Crystal; Space group; Case; Theory; Remark; Result
tantalum carbide; Fm-3m; Fe_{C} defect; r2SCAN; not checked against measurements; defect formation energy of dissolved Fe, carbon chemical potential from diamond, Fe from its bulk 4.42 eV
hafnium carbide; Fm-3m; Zr_{Hf} defect, chemical-potential range limited by precipitation of the pure elements or by vacancies forming spontaneously, without other compounds as competing phases; r2SCAN; not checked against measurements; "heat of solution of bulk zirconium at the Hf-rich limit -0.66 eV; heat of solution of bulk zirconium at the C-rich limit -2.10 eV"
Ru2Al3; I4/mmm; Hf on Ru's site; PBEsol on r2SCAN geometries; not checked against measurements; dissolution energy of Hf with elemental bulk Hf and Ru as reference states 1.33 eV
an extra Zn atom in amorphous SnO2; -; charge +2, Fermi level at mid-gap, mean over cells' lowest sites; PBEsol on r2SCAN geometries; "not checked against measurements; a learned potential made the glass"; "E_sol (ref. bulk Zn) -3.71 eV; incorporation energy relative to an isolated Zn atom -5.29 eV"
trimolybdenum silicide; Pm-3n; Ir_{i} defect; optB86b-vdW on r2SCAN geometries; not checked against measurements; dissolution energy of Ir, referenced to bulk Ir 5.51 eV
TiN; Fm-3m; Ga on Ti's site, rich limits set by the pure elements or spontaneous vacancies, ignoring other compounds; optB86b-vdW on r2SCAN geometries; not checked against measurements; "heat of solution of bulk gallium at the Ti-rich limit 3.50 eV; heat of solution of bulk gallium at the N-rich limit 0.98 eV"
Mo_i in amorphous MgAl2O4; -; defect charge +2, EF at mid-gap, mean over cells (lowest-energy site in each); HSE06 on r2SCAN geometries; "not checked against measurements; a learned potential made the glass"; incorporation energy relative to an isolated Mo atom -2.66 eV
Mo3Al; Pm-3n; Ti on Al's site, rich limits set by the pure elements or spontaneous vacancies, ignoring other compounds; r2SCAN; not checked against measurements; "heat of solution of bulk titanium at the Mo-rich limit -0.12 eV; heat of solution of bulk titanium at the Al-rich limit 0.91 eV"
Ti2CN; I4_1/amd; Cl bound to the Ti vacancy, Cl next to 5 Ti and 4 C and 5 N, host C displaced off the lattice sites, including the vacancy's formation, Cl taken from HCl with release of H2, removed Ti referred to the pure element; RPBE on rescaled r2SCAN geometries; not checked against measurements; "solution energy E_sol excluding zero-point energy 7.16 eV; impurity solution energy after r2SCAN zero-point correction 7.18 eV"
dititanium nitride; P4_2/mnm; Na_{i} defect; r2SCAN; not checked against measurements; dissolution energy of Na, referenced to bulk Na 6.16 eV
tungsten mononitride; Pm-3m; Ga_{i} defect; optB86b-vdW on r2SCAN geometries; not checked against measurements; dissolution energy of Ga, referenced to bulk Ga 1.44 eV
TiSi2O6 in the amorphous state; -; one CH4 molecule, guest in the most stable position of one cell, its centre 3.24 Å from the nearest atom of the empty glass, nearest guest–host pair H–O at 2.45 Å; r2SCAN on r2SCAN+rVV10 geometries; "not checked against measurements; a learned potential made the glass"; solution energy (relative to the free gas, negative if bound) -0.07 eV
TiAlN2; I41/amd; Fe on N's site, an ordered alloy; RPBE on r2SCAN geometries; not checked against measurements; E_sol(Fe) vs. bulk Fe and N2 7.11 eV
Nb2N; P-31m; interstitial Li; r2SCAN; not checked against measurements; dissolution energy of Li, referenced to bulk Li 3.71 eV
aluminum; Fm-3m; bound vacancy–iodine pair, vacancy creation plus I insertion beside 12 Al, HI dissociating to supply I and give off H2; r2SCAN; not checked against measurements; "solution energy E_sol excluding zero-point energy 3.36 eV; ZPE-corrected solution energy 3.37 eV"
nickel disilicide; Fm-3m; W_{Ni} defect; RPBE on r2SCAN geometries; not checked against measurements; dissolution energy of W with elemental bulk W and Ni as reference states 2.10 eV